Calculated properties

W/o-Hf$_{0.5}$Zr$_{0.5}$O$_2$/W stack in short circuit ((001)-oriented Pca2_1 film, (110)-oriented metal), ordered-alloy slab of 8 cation planes, bcc W strained to fit the slab, abrupt single-domain approximation, all terminating cations at the upper interface exchanged for La with 1/2 O taken out there for each, downward polarization with respect to cubic fluorite by r2SCAN+rVV10 (remark: the same calculation in HSE06 missed its lab check) → electron barrier (interface that the polarization points away from) 2.28 eV, electron barrier (interface that the polarization points toward) 1.93 eV, hole barrier (interface that the polarization points away from) 2.33 eV, hole barrier (interface that the polarization points toward) 2.68 eV